Sr3Sn2As4 (space group P21/c, monoclinic) by r2SCAN+rVV10 -> first-order pressure coefficient of the electronic gap -38.0 meV/GPa, calculated slope of E_g versus the natural logarithm of volume 1.68 eV, calculated derivative of the smallest direct gap with respect to ln V 1.76 eV, K 44.4 GPa
Cu2GeSe3 (space group Cc) by r2SCAN -> first-order pressure coefficient of the electronic gap 1.0 meV/GPa, calculated slope of E_g versus the natural logarithm of volume -0.06 eV, calculated derivative of the smallest direct gap with respect to ln V -0.16 eV, K 67.5 GPa
C4H20B20Te4 (space group P-1, triclinic) by r2SCAN+rVV10 -> first-order pressure coefficient of the electronic gap -98.9 meV/GPa, calculated slope of E_g versus the natural logarithm of volume 1.10 eV, calculated derivative of the smallest direct gap with respect to ln V 1.11 eV, K 11.1 GPa
PKU-5 (Al4B6O15) by r2SCAN -> first-order pressure coefficient of the electronic gap 49.4 meV/GPa, calculated slope of E_g versus the natural logarithm of volume -5.08 eV, calculated derivative of the smallest direct gap with respect to ln V -4.92 eV, K 103 GPa
C2H10N2Nd2O16S4 (space group P-1, triclinic) by r2SCAN+rVV10 (remark: 4f levels left out) -> first-order pressure coefficient of the electronic gap 37.3 meV/GPa, calculated slope of E_g versus the natural logarithm of volume -1.72 eV, calculated derivative of the smallest direct gap with respect to ln V -2.07 eV, K 46.1 GPa
CsPH2 (space group Imm2, orthorhombic) by r2SCAN+rVV10 -> first-order pressure coefficient of the electronic gap -205 meV/GPa, calculated slope of E_g versus the natural logarithm of volume 2.17 eV, calculated derivative of the smallest direct gap with respect to ln V 2.51 eV, K 10.6 GPa
Ba2ZnSbAs (space group P21/m, monoclinic) by r2SCAN+rVV10 -> first-order pressure coefficient of the electronic gap -69.4 meV/GPa, calculated slope of E_g versus the natural logarithm of volume 2.11 eV, calculated derivative of the smallest direct gap with respect to ln V 2.11 eV, K 30.5 GPa
CrSn2F6 (space group P-1, triclinic) by r2SCAN+U+rVV10 -> first-order pressure coefficient of the electronic gap -153 meV/GPa, calculated slope of E_g versus the natural logarithm of volume 3.56 eV, calculated derivative of the smallest direct gap with respect to ln V 3.37 eV, relative change in magnetic moment per unit volumetric strain, (dM/M)/(dV/V) 0.03, K 23.3 GPa
CuInTi4Se8 (space group R3m) by r2SCAN -> first-order pressure coefficient of the electronic gap -5.7 meV/GPa, calculated slope of E_g versus the natural logarithm of volume 0.42 eV, calculated derivative of the smallest direct gap with respect to ln V 0.20 eV, relative change in magnetic moment per unit volumetric strain, (dM/M)/(dV/V) 0.58, K 74.4 GPa
K2RuO3(OH)2 (space group P212121) by r2SCAN -> first-order pressure coefficient of the electronic gap -12.7 meV/GPa, calculated slope of E_g versus the natural logarithm of volume 0.39 eV, calculated derivative of the smallest direct gap with respect to ln V 0.29 eV, relative change in magnetic moment per unit volumetric strain, (dM/M)/(dV/V) 0.05, K 30.4 GPa
KErTe2 (space group R-3m) by r2SCAN+rVV10 (remark: 4f levels left out) -> first-order pressure coefficient of the electronic gap -82.7 meV/GPa, calculated slope of E_g versus the natural logarithm of volume 2.73 eV, calculated derivative of the smallest direct gap with respect to ln V 2.02 eV, K 33.0 GPa
Sr2ZnN2 (space group I4/mmm, tetragonal) by r2SCAN -> first-order pressure coefficient of the electronic gap 15.2 meV/GPa, calculated slope of E_g versus the natural logarithm of volume -1.09 eV, calculated derivative of the smallest direct gap with respect to ln V -1.09 eV, K 71.6 GPa
hydrated lime (Ca(OH)2) (space group P21/c, monoclinic) by r2SCAN -> first-order pressure coefficient of the electronic gap 83.8 meV/GPa, calculated slope of E_g versus the natural logarithm of volume -4.49 eV, calculated derivative of the smallest direct gap with respect to ln V -4.49 eV, K 53.6 GPa; vs observed: Ca(OH)2 (P-3m1): bulk modulus = 33 GPa
AgBi5Te8 (space group F-43m) by r2SCAN+rVV10 -> first-order pressure coefficient of the electronic gap -14.0 meV/GPa, calculated slope of E_g versus the natural logarithm of volume 0.59 eV, calculated derivative of the smallest direct gap with respect to ln V 0.27 eV, K 42.4 GPa
Bi2MnTiO6 (space group R3, rhombohedral) by r2SCAN+U -> first-order pressure coefficient of the electronic gap -43.1 meV/GPa, calculated slope of E_g versus the natural logarithm of volume 3.75 eV, calculated derivative of the smallest direct gap with respect to ln V 4.46 eV, relative change in magnetic moment per unit volumetric strain, (dM/M)/(dV/V) 0.06, K 86.9 GPa
silver metagermanate (Ag2GeO3) (space group Cmc21, orthorhombic) by r2SCAN -> first-order pressure coefficient of the electronic gap -13.9 meV/GPa, calculated slope of E_g versus the natural logarithm of volume 1.05 eV, calculated derivative of the smallest direct gap with respect to ln V 1.37 eV, K 75.3 GPa